crystal, symmetry, system, functional, remark, migration barrier (within the (001) plane) [eV], upper bound on the migration barrier (in all three dimensions) [eV], top of the highest hop in which the guest moves (above the lowest guest-vacancy pair) [eV]
tetragonal Nb₄N₃, No. 139, "vacancy-mediated migration of platinum, substitutional on the Nb site, paired with V_Nb", PBEsol on r2SCAN geometries, not checked against measurements; activation energies built on it missed their lab check, 3.36, 3.99, 1.61